r2SCAN predicts that Zr2IrSi2 [Immm] has a quadrupole coupling size (Ir) of 198 MHz, a highest NQR line (Ir) of 98.9 MHz and a field gradient's asymmetry (Si) of 0.52.